Computed values

[ωB97M-V/SMD//B3LYP-D4 with no outer waters] [WO2(C2H3O2)2(OH)2]2- in aqueous media, distorted octahedral, singlet, ligand bound by 2 carboxyl O; ligand, in any protonation state: acetate: intrinsic atomic orbital charge on W = 2.04 e, mean intrinsic atomic orbital charge per acetate ligand = -0.74 e, mean intrinsic atomic orbital charge per oxo ligand = -0.78 e, mean intrinsic atomic orbital charge per hydroxide ligand = -0.49 e, intrinsic atomic orbital charge on the most positive H = 0.393 e
[ωB97M-V/SMD//B3LYP-D4 with no outer waters] aqueous [WO(O2)(OH)2(H2O)2] complex, distorted pentagonal bipyramidal, singlet, ligand bound by 2 O; ligand, in any protonation state: peroxide: intrinsic atomic orbital charge on W = 2.09 e, intrinsic atomic orbital charge on the O2 ligand = -0.89 e, mean intrinsic atomic orbital charge per water ligand = 0.17 e, intrinsic atomic orbital charge on the oxo ligand = -0.64 e, mean intrinsic atomic orbital charge per hydroxide ligand = -0.46 e, intrinsic atomic orbital charge on the most positive H = 0.445 e
[ωB97M-V/SMD//B3LYP-D4 with no outer waters] aqueous [WF5(OH)], octahedral, singlet: intrinsic atomic orbital charge on W = 2.47 e, mean intrinsic atomic orbital charge per F ligand = -0.47 e, intrinsic atomic orbital charge on the hydroxide ligand = -0.10 e, intrinsic atomic orbital charge on the most positive H = 0.483 e